DFT results

The oxygen self-interstitial (O_{i}) in cubic Y2O3 in Ia-3 (charge -1, spin 1/2, about C1 symmetry, nucleus: Y with 7 O at 2.25 to 2.46 Å, 2.46 Å from the atom with the most spin) was studied in HSE06 (remark: this charge is never the stable one; the isotropic part lacks core polarization), where its ⁸⁹Y principal hyperfine coupling constant (smallest in magnitude) equals 1.14 MHz, its ⁸⁹Y HFC principal value (middle in magnitude) equals 1.22 MHz and its yttrium-89 principal hyperfine coupling of greatest magnitude equals -3.66 MHz.